| Formula | Symmetry | Method | Remark | Result |
|---|---|---|---|---|
| Ni2BiTe | P-6m2 | r2SCAN+rVV10 | with most of the surface rearranged | Wulff shape elongation 1; flatness of the minimum-surface-energy crystal shape 1.364; Wulff-shape surface energy Σγ_hkl A_hkl/ΣA_hkl 0.76 J m-2; formation energy at a particle size of 5 nm 0.004 eV/atom; equilibrium morphology sphericity 0.95 |
| monoclinic Zr₈O₃N | #12 | r²SCAN | - | Wulff shape elongation 1.11; flatness of the minimum-surface-energy crystal shape 1.01; Wulff-shape surface energy Σγ_hkl A_hkl/ΣA_hkl 1.76 J m-2; formation energy at a particle size of 5 nm -1.547 eV/atom; equilibrium morphology sphericity 0.92 |
| monoclinic AlGa₂Dy₂ | #12 | r²SCAN | - | Wulff shape elongation 1.06; flatness of the minimum-surface-energy crystal shape 1.145; surface area fraction of the dominant form on the equilibrium crystal shape 22 %; Wulff-shape surface energy Σγ_hkl A_hkl/ΣA_hkl 1.20 J m-2; formation energy at a particle size of 5 nm -0.492 eV/atom; equilibrium morphology sphericity 0.94 |
| KNaCdP2O7 | P21/c | r²SCAN | - | Wulff shape elongation 1.53; flatness of the minimum-surface-energy crystal shape 1.15; surface area fraction of the dominant form on the equilibrium crystal shape 37 %; Wulff-shape surface energy Σγ_hkl A_hkl/ΣA_hkl 0.483 J m-2; formation energy at a particle size of 5 nm -2.231 eV/atom |
| monoclinic MoTaCa₂O₆ | #11 | r2SCAN+U+rVV10 | - | Wulff shape elongation 1.08; flatness of the minimum-surface-energy crystal shape 1.06; surface area fraction of the dominant form on the equilibrium crystal shape 22 %; Wulff-shape surface energy Σγ_hkl A_hkl/ΣA_hkl 1.71 J m-2; formation energy at a particle size of 5 nm -2.915 eV/atom; equilibrium morphology sphericity 0.93 |
| orthorhombic CrAlMgS₄ | #74 | r2SCAN+rVV10 | with most of the surface rearranged | Wulff shape elongation 1.01; flatness of the minimum-surface-energy crystal shape 1.041; surface area fraction of the dominant form on the equilibrium crystal shape 39 %; Wulff-shape surface energy Σγ_hkl A_hkl/ΣA_hkl 0.88 J m-2; formation energy at a particle size of 5 nm -1.190 eV/atom |
| orthorhombic FeTaB₃ | #63 | r²SCAN | - | Wulff shape elongation 1.02; flatness of the minimum-surface-energy crystal shape 1.04; Wulff-shape surface energy Σγ_hkl A_hkl/ΣA_hkl 2.236 J m-2; formation energy at a particle size of 5 nm -0.365 eV/atom; equilibrium morphology sphericity 0.90 |
| orthorhombic IrZrSi | #62 | r²SCAN | - | Wulff shape elongation 1.02; flatness of the minimum-surface-energy crystal shape 1.05; surface area fraction of the dominant form on the equilibrium crystal shape 29 %; Wulff-shape surface energy Σγ_hkl A_hkl/ΣA_hkl 2.208 J m-2; formation energy at a particle size of 5 nm -0.924 eV/atom; equilibrium morphology sphericity 0.96 |
| tetragonal Pt₈Zr | #139 | r²SCAN | - | Wulff shape elongation 1.09; flatness of the minimum-surface-energy crystal shape 1; surface area fraction of the dominant form on the equilibrium crystal shape 53.8 %; Wulff-shape surface energy Σγ_hkl A_hkl/ΣA_hkl 1.89 J m-2; formation energy at a particle size of 5 nm -0.307 eV/atom; equilibrium morphology sphericity 0.94 |
| monoclinic NbZr₅C₅ | #12 | r²SCAN | - | Wulff shape elongation 1.07; flatness of the minimum-surface-energy crystal shape 1.07; surface area fraction of the dominant form on the equilibrium crystal shape 36 %; Wulff-shape surface energy Σγ_hkl A_hkl/ΣA_hkl 1.69 J m-2; formation energy at a particle size of 5 nm -0.651 eV/atom; equilibrium morphology sphericity 0.81 |
| tetragonal AlPt₅Hf | #123 | r²SCAN | - | Wulff shape elongation 1; flatness of the minimum-surface-energy crystal shape 1.1; surface area fraction of the dominant form on the equilibrium crystal shape 36.8 %; Wulff-shape surface energy Σγ_hkl A_hkl/ΣA_hkl 2.10 J m-2; formation energy at a particle size of 5 nm -0.763 eV/atom; equilibrium morphology sphericity 0.95 |
| orthorhombic TlCo₂Th₂ | #65 | r2SCAN+rVV10 | - | Wulff shape elongation 1.06; flatness of the minimum-surface-energy crystal shape 1.193; surface area fraction of the dominant form on the equilibrium crystal shape 33 %; Wulff-shape surface energy Σγ_hkl A_hkl/ΣA_hkl 1.39 J m-2; formation energy at a particle size of 5 nm 0.029 eV/atom; equilibrium morphology sphericity 0.94 |
| orthorhombic Bi₅Ba₃ | #43 | r2SCAN+rVV10 | - | Wulff shape elongation 1.05; flatness of the minimum-surface-energy crystal shape 1.11; surface area fraction of the dominant form on the equilibrium crystal shape 28 %; Wulff-shape surface energy Σγ_hkl A_hkl/ΣA_hkl 0.52 J m-2; formation energy at a particle size of 5 nm -0.742 eV/atom; equilibrium morphology sphericity 0.95 |
| tetragonal Cd₄Te₃S | #115 | r2SCAN+rVV10 | - | Wulff shape elongation 1; flatness of the minimum-surface-energy crystal shape 1.03; surface area fraction of the dominant form on the equilibrium crystal shape 63 %; Wulff-shape surface energy Σγ_hkl A_hkl/ΣA_hkl 0.39 J m-2; formation energy at a particle size of 5 nm -0.459 eV/atom; equilibrium morphology sphericity 0.92 |
| FeCo3Ge | Cmcm | r²SCAN | - | Wulff shape elongation 1.002; flatness of the minimum-surface-energy crystal shape 1; Wulff-shape surface energy Σγ_hkl A_hkl/ΣA_hkl 2.06 J m-2; formation energy at a particle size of 5 nm 0.061 eV/atom; equilibrium morphology sphericity 0.93 |
| orthorhombic Ti₂ScN₃ | #71 | r²SCAN | - | Wulff shape elongation 1; flatness of the minimum-surface-energy crystal shape 1.002; Wulff-shape surface energy Σγ_hkl A_hkl/ΣA_hkl 1.45 J m-2; formation energy at a particle size of 5 nm -1.872 eV/atom; equilibrium morphology sphericity 0.81 |
| orthorhombic WHfSi | #62 | r²SCAN | - | Wulff shape elongation 1.03; flatness of the minimum-surface-energy crystal shape 1.022; surface area fraction of the dominant form on the equilibrium crystal shape 33 %; Wulff-shape surface energy Σγ_hkl A_hkl/ΣA_hkl 2.52 J m-2; formation energy at a particle size of 5 nm -0.323 eV/atom; equilibrium morphology sphericity 0.94 |
| Ba2InO4 | I4/mmm | r2SCAN+rVV10 | - | Wulff shape elongation 1; flatness of the minimum-surface-energy crystal shape 1.26; Wulff-shape surface energy Σγ_hkl A_hkl/ΣA_hkl 0.862 J m-2; formation energy at a particle size of 5 nm -2.234 eV/atom |
| monoclinic BaTlNaO₃ | #15 | r²SCAN | - | Wulff shape elongation 1.127; flatness of the minimum-surface-energy crystal shape 1.13; surface area fraction of the dominant form on the equilibrium crystal shape 34 %; Wulff-shape surface energy Σγ_hkl A_hkl/ΣA_hkl 0.62 J m-2; formation energy at a particle size of 5 nm -1.654 eV/atom; equilibrium morphology sphericity 0.92 |
| hexagonal Ta₂Hf₃Ge₃ | #193 | r²SCAN | - | Wulff shape elongation 1.01; flatness of the minimum-surface-energy crystal shape 1; surface area fraction of the dominant form on the equilibrium crystal shape 41.9 %; Wulff-shape surface energy Σγ_hkl A_hkl/ΣA_hkl 2.07 J m-2; formation energy at a particle size of 5 nm -0.369 eV/atom; equilibrium morphology sphericity 0.95 |
| CuAu-type GaInAs₂ | - | r2SCAN+rVV10 | - | Wulff shape elongation 1; flatness of the minimum-surface-energy crystal shape 1; surface area fraction of the dominant form on the equilibrium crystal shape 63 %; Wulff-shape surface energy Σγ_hkl A_hkl/ΣA_hkl 0.752 J m-2; formation energy at a particle size of 5 nm -0.224 eV/atom; equilibrium morphology sphericity 0.92 |
| tetragonal TcSr₂O₄ | #139 | r2SCAN+rVV10 | - | Wulff shape elongation 1; flatness of the minimum-surface-energy crystal shape 1.3; surface area fraction of the dominant form on the equilibrium crystal shape 42 %; Wulff-shape surface energy Σγ_hkl A_hkl/ΣA_hkl 1.23 J m-2; formation energy at a particle size of 5 nm -2.530 eV/atom; A({001})/A_total from the Wulff construction 42.2 % |
| tetragonal MgLaCa | #129 | r2SCAN+rVV10 | - | Wulff shape elongation 1; flatness of the minimum-surface-energy crystal shape 1.27; surface area fraction of the dominant form on the equilibrium crystal shape 27 %; Wulff-shape surface energy Σγ_hkl A_hkl/ΣA_hkl 0.716 J m-2; formation energy at a particle size of 5 nm 0.144 eV/atom; equilibrium morphology sphericity 0.92 |
| orthorhombic Mg₅SrSi₂ | #71 | r2SCAN+rVV10 | - | Wulff shape elongation 1.05; flatness of the minimum-surface-energy crystal shape 1.01; surface area fraction of the dominant form on the equilibrium crystal shape 35 %; Wulff-shape surface energy Σγ_hkl A_hkl/ΣA_hkl 0.852 J m-2; formation energy at a particle size of 5 nm -0.070 eV/atom; equilibrium morphology sphericity 0.94 |
| rhombohedral Co₈MnHf₃ | #160 | r²SCAN | - | Wulff shape elongation 1; flatness of the minimum-surface-energy crystal shape 1.01; surface area fraction of the dominant form on the equilibrium crystal shape 29 %; Wulff-shape surface energy Σγ_hkl A_hkl/ΣA_hkl 2.55 J m-2; formation energy at a particle size of 5 nm -0.009 eV/atom; equilibrium morphology sphericity 0.98 |
| tetragonal Ac₄TlTe₃ | #139 | r2SCAN+rVV10 | - | Wulff shape elongation 1.03; flatness of the minimum-surface-energy crystal shape 1; Wulff-shape surface energy Σγ_hkl A_hkl/ΣA_hkl 0.65 J m-2; formation energy at a particle size of 5 nm -1.287 eV/atom; equilibrium morphology sphericity 0.83 |
| monoclinic NiTi₂Si₂ | #12 | r²SCAN | - | Wulff shape elongation 1.06; flatness of the minimum-surface-energy crystal shape 1.054; surface area fraction of the dominant form on the equilibrium crystal shape 14 %; Wulff-shape surface energy Σγ_hkl A_hkl/ΣA_hkl 2.12 J m-2; formation energy at a particle size of 5 nm -0.576 eV/atom; equilibrium morphology sphericity 0.96 |
| rhombohedral Ti₄KS₈ | #166 | r²SCAN | - | Wulff shape elongation 1; surface area fraction of the dominant form on the equilibrium crystal shape 34 %; Wulff-shape surface energy Σγ_hkl A_hkl/ΣA_hkl 0.277 J m-2; formation energy at a particle size of 5 nm -1.535 eV/atom; equilibrium morphology sphericity 0.84 |
| Ti2GeC MAX phase | P63/mmc | r²SCAN | - | Wulff shape elongation 1.36; flatness of the minimum-surface-energy crystal shape 1; surface area fraction of the dominant form on the equilibrium crystal shape 48 %; Wulff-shape surface energy Σγ_hkl A_hkl/ΣA_hkl 2.09 J m-2; formation energy at a particle size of 5 nm -0.666 eV/atom; equilibrium morphology sphericity 0.93 |
| Ba3Ti2O6 | I4/mmm | r²SCAN | - | Wulff shape elongation 1; flatness of the minimum-surface-energy crystal shape 2.115; surface area fraction of the dominant form on the equilibrium crystal shape 48 %; Wulff-shape surface energy Σγ_hkl A_hkl/ΣA_hkl 0.59 J m-2; formation energy at a particle size of 5 nm -3.011 eV/atom; equilibrium morphology sphericity 0.84 |
| alpha-strontium metasilicate | - | r²SCAN | - | Wulff shape elongation 1.44; flatness of the minimum-surface-energy crystal shape 1.127; surface area fraction of the dominant form on the equilibrium crystal shape 27 %; Wulff-shape surface energy Σγ_hkl A_hkl/ΣA_hkl 0.85 J m-2; formation energy at a particle size of 5 nm -3.163 eV/atom |
| Pr12Ni6Ga | Im-3 | r²SCAN | - | Wulff shape elongation 1; flatness of the minimum-surface-energy crystal shape 1; Wulff-shape surface energy Σγ_hkl A_hkl/ΣA_hkl 0.95 J m-2; formation energy at a particle size of 5 nm -0.034 eV/atom; equilibrium morphology sphericity 0.98; A({100})/A_total from the Wulff construction 10.5 % |